{"formula": "amorphous InGaZnO4 of low density (5.24 g/cm³)", "case": "O atom (bonded to 1 In, 1 Ga and 1 Zn at 1.84 to 2.05 Å), defect-free, quenched sample 7", "xc": "HSE06 on r²SCAN geometries", "remark": "such values missed their lab check; a learned potential made the glass", "¹⁷O quadrupolar coupling constant C_Q [MHz]": 4.98}
{"formula": "non-crystalline In–Ga–Zn oxide with [In]:[Ga]:[Zn] = 1:3:6", "case": "O atom (bonded to 1 In, 1 Ga and 1 Zn at 1.83 to 2.11 Å), pristine, quenched model 3", "xc": "r²SCAN with semicore states", "remark": "such values missed their lab check; a learned potential made the glass", "¹⁷O quadrupolar coupling constant C_Q [MHz]": 4.96}
{"formula": "non-crystalline In–Ga–Zn oxide with [In]:[Ga]:[Zn] = 2:1:2", "case": "O atom (bonded to 1 In, 1 Ga and 2 Zn; 2.96 Å from the defect) at an O vacancy (charge 0; the missing O was bonded to 1 In and 3 Zn; nearest metals Zn at 1.5 Å, Zn at 1.6 Å, In at 2.0 Å, Zn at 3.1 Å and Ga at 3.6 Å)", "xc": "r2SCAN", "remark": "such values missed their lab check; a learned potential made the glass", "¹⁷O quadrupolar coupling constant C_Q [MHz]": -2.25, "EFG asymmetry parameter η": 0.04}
{"formula": "non-crystalline In–Ga–Zn oxide with [In]:[Ga]:[Zn] = 3:2:1", "case": "O atom (bonded to 2 In and 2 Ga at 1.86 to 2.49 Å), pristine, quenched model 1", "xc": "HSE06 on r²SCAN geometries", "remark": "such values missed their lab check; a learned potential made the glass; the sign means little, as η is near 1", "¹⁷O quadrupolar coupling constant C_Q [MHz]": -3.27}
{"formula": "non-crystalline In–Ga–Zn oxide with [In]:[Ga]:[Zn] = 3:1:2", "case": "O atom (bonded to 1 In, 1 Ga and 1 Zn; 2.74 Å from the defect) at an O vacancy holding two H (charge +2; as one H on metal and a hydroxyl; the missing O was bonded to 2 In and 1 Ga; nearest metals Ga at 1.8 Å, In at 2.2 Å, In at 2.4 Å, Ga at 3.4 Å and Zn at 3.5 Å)", "xc": "HSE06 on r²SCAN geometries", "remark": "such values missed their lab check; a learned potential made the glass", "¹⁷O quadrupolar coupling constant C_Q [MHz]": 5.29}
{"formula": "non-crystalline In–Ga–Zn oxide with [In]:[Ga]:[Zn] = 4:2:3", "case": "O atom (bonded to 1 In and 1 Ga at 1.78 to 2.05 Å), pristine, quenched model 4", "xc": "LAK on r²SCAN geometries", "remark": "such values missed their lab check; a learned potential made the glass", "¹⁷O quadrupolar coupling constant C_Q [MHz]": 4.50}
{"formula": "non-crystalline In–Ga–Zn oxide with [In]:[Ga]:[Zn] = 1:3:2", "case": "O atom (bonded to 3 In and 1 Zn; 3.48 Å from the defect) at interstitial H (charge +1; as a hydroxyl; nearest metals Zn at 2.4 Å, Zn at 2.5 Å, In at 2.6 Å, Zn at 2.7 Å and Zn at 3.0 Å)", "xc": "LAK on r²SCAN geometries", "remark": "such values missed their lab check; a learned potential made the glass; the sign means little, as η is near 1", "¹⁷O quadrupolar coupling constant C_Q [MHz]": 2.08}
{"formula": "amorphous In-Ga-Zn oxide (In:Ga:Zn = 5:1:3)", "case": "O atom (bonded to 2 In and 1 Zn; to 2 In, 1 Ga and 1 Zn without the defect; 2.33 Å from the defect) at an O vacancy (charge +2; the missing O was bonded to 2 In and 1 Zn; nearest metals Zn at 2.0 Å, In at 2.4 Å, In at 2.5 Å, In at 3.4 Å and In at 3.5 Å)", "xc": "r2SCAN", "remark": "such values missed their lab check; a learned potential made the glass", "¹⁷O quadrupolar coupling constant C_Q [MHz]": 4.36, "EFG asymmetry parameter η": 0.17}
{"formula": "non-crystalline In–Ga–Zn oxide with [In]:[Ga]:[Zn] = 1:1:2", "case": "O atom (bonded to 1 In and 2 Zn; 2.15 Å from the defect) at an O vacancy (charge +2; the missing O was bonded to 2 In and 2 Zn; nearest metals In at 2.0 Å, Zn at 2.4 Å, In at 2.5 Å, Zn at 3.2 Å and Zn at 3.3 Å)", "xc": "r2SCAN", "remark": "such values missed their lab check; a learned potential made the glass; includes a lasting rearrangement of the glass", "¹⁷O quadrupolar coupling constant C_Q [MHz]": -3.45, "EFG asymmetry parameter η": 0.41}
{"formula": "amorphous In-Ga-Zn oxide (In:Ga:Zn = 2:1:3)", "case": "O atom (bonded to 1 Ga and 2 Zn at 1.84 to 2.09 Å), defect-free, quenched sample 2", "xc": "LAK on r²SCAN geometries", "remark": "such values missed their lab check; a learned potential made the glass", "¹⁷O quadrupolar coupling constant C_Q [MHz]": -3.31}
{"formula": "non-crystalline In–Ga–Zn oxide with [In]:[Ga]:[Zn] = 4:1:1", "case": "O atom (bonded to 2 In, 1 Ga and 1 Zn; to 3 In and 1 Zn without the defect; 1.79 Å from the defect) at interstitial H (charge -1; as a hydroxyl; nearest metals In at 2.4 Å, Zn at 2.5 Å, In at 2.5 Å, In at 2.8 Å and In at 2.9 Å)", "xc": "LAK on r²SCAN geometries", "remark": "such values missed their lab check; a learned potential made the glass; metals trap two of the electrons, and in HSE06 such forms are almost never as stable as charge +1; includes a lasting rearrangement of the glass", "¹⁷O quadrupolar coupling constant C_Q [MHz]": -1.32}
{"formula": "a-GaZnO (Ga:Zn = 1:1)", "case": "O atom (bonded to 1 Ga and 3 Zn at 1.87 to 2.09 Å), pristine, quenched model 1", "xc": "r²SCAN with semicore states", "remark": "such values missed their lab check; a learned potential made the glass", "¹⁷O quadrupolar coupling constant C_Q [MHz]": -3.64}